DFT results

* tetragonal Ni9ZnSn2 (space group #123): PBEsol magnetic moment 0.1 μ_B/atom